Computed values

Q: What does HSE06-D3(BJ)//r2SCAN+rVV10 give for the etch step (*N)2(*NH)SiH + HF(g) + H2O(g) → (*N)2SiHF···*NH2 + H2O(g) (HF adding across the Si-N back bond (to *NH), with H2O as the proton's relay) on β-Si3N4(0001) with 6.0 NH and 6.0 Si-H per nm² (computational cell spanning 1.50 nm² in the surface plane)?
A: The lowest unoccupied energy level of the slab relative to vacuum after the reaction step and removal of any gaseous product is -1.07 eV.

Q: What does r2SCAN+rVV10 give for the etch step (*Ge)2(*GeH)Ge(SH) + HCl(g) → (*Ge)2(*GeH)GeCl + H2S(g) (HCl replacing SH) on Ge(100)-(2×1), with one SH and one H on each dimer, and every SH on the same side of the row (at the Ge that starts bonded to S at 2.27, Ge at 2.45, Ge at 2.46 and Ge at 2.51 Å, whose 2.27 Å bond breaks, 1.28 nm² cell) (remark: its k-points omit Γ, so the gap may be too wide)?
A: The lowest unoccupied energy level of the slab relative to vacuum after the reaction step and removal of any gaseous product is -4.10 eV.

Task: estimate the HSE06-D3(BJ)//r2SCAN+rVV10 result for the reaction O-H* + AlMeCl2 → O-AlCl2* + CH4 (first ligand exchange) on hydroxylated m-HfO2(-111) (2.3 terminal OH nm⁻², 2.3 bridging OH nm⁻²) (calculated in a cell of 1.31 square nanometers).
Answer: slab LUMO energy relative to vacuum after the reaction step (any gaseous product removed) -2.06 eV

Q: What does HSE06-D3(BJ)//r2SCAN+rVV10 give for the reaction O-Ta(NMe2)4* + H2 → O-TaH(NMe2)3* + HNMe2 (co-reactant's ligand exchange; following O-H* + Ta(NMe2)5 → O-Ta(NMe2)4* + HNMe2; the grafted Ta is bonded to one O of the surface) on (101)-oriented alpha-cristobalite SiO2 with a silanol number of 4.9 OH/nm2 (all single silanols) (calculated in a cell of 1.63 square nanometers)?
A: The slab LUMO energy relative to vacuum after the reaction step (any gaseous product removed) is -1.24 eV.